Simulation summary

Task: estimate the MACE-MPA-0 (machine-learned potential) result for MgTiP2O8 (space group C2/m).
Answer: bulk modulus B 74 GPa

Q: What does GFN1-xTB (tight binding) give for HfTiV$_{2}$N$_{4}$ (space group Pmm2)?
A: The bulk modulus B is 214 GPa.

Task: estimate the SevenNet-l3i5 (machine-learned potential) result for MgSn$_{3}$S$_{4}$ (space group R$\bar{3}$m).
Answer: bulk modulus B 56 GPa

Task: estimate the DFT-PBEsol result for Nb$_{2}$RuAg$_{3}$ (space group P6$_{3}$/mmc).
Answer: bulk modulus B 173 GPa

Task: estimate the MACE-MPA-0+D3(BJ) (machine-learned potential) result for Li$_{3}$VO$_{4}$ (lithium orthovanadate) (space group C2/m).
Answer: bulk modulus B 115 GPa

Q: What does hybrid DFT (HSE06) give for TaMo$_{6}$Cr (space group Cmmm)?
A: The bulk modulus B is 273 GPa.

Task: estimate the SevenNet-0 (machine-learned potential) result for VTaFe$_{4}$ (space group F$\bar{4}$3m).
Answer: bulk modulus B 156 GPa

Task: estimate the PET-OMat-S (machine-learned potential) result for ScTiZr$_{6}$ (space group P$\bar{6}$m2).
Answer: bulk modulus B 87 GPa